We ran vdW-DF2 on GaAl$_{2}$N$_{2}$As (P3m1) and found that its volume is 15.1 Å³ per atom.
We ran GGA-PBEsol on InAu2Bi (Amm2) and found that its density of states within about 0.4 eV of the Fermi level is 0.372 states/eV per atom and its energy relative to the Pmmn order is 15.75 meV/atom.
We ran r²SCAN on CoPt$_{2}$Cu$_{3}$ (Pmmm) (under biaxial strain of +1.5% in the (001) plane) and found that its volume is 13.1 Å³ per atom.
We ran PET-OMat-S (machine-learned potential) on NiPt$_{4}$Al$_{5}$ (P3m1) and found that its shear modulus (Hill average) is 29.92 GPa, its Young's modulus (Hill average) is 83.61 GPa, its elastic constant C11 is 176.6 GPa, its elastic constant C12 is 108.1 GPa, its elastic constant C13 is 100.5 GPa and its elastic constant C33 is 261.8 GPa.
When Ca$_{2}$PdIrIn (Pmmn) (ordering with Pmmn symmetry, 100% of pairs unlike) is calculated with r²SCAN, the volume is 22.5 Å³ per atom.
We ran PET-OMat-S (machine-learned potential) on Cu$_{8}$Ga (I4/mmm) (remark: without LO-TO splitting) and found that its highest zone-center phonon frequency is 212 cm⁻¹.
When CaYAu$_{2}$Sn$_{2}$ (P$\bar{3}$m1) (with the lattice vectors of CaYCu$_{2}$Sn$_{2}$) is calculated with HSE, the computed band gap is 0.00 eV.
We ran GGA-PBEsol on BaCaZnS3 (Cmcm) and found that its volume is 23.6 Å³ per atom.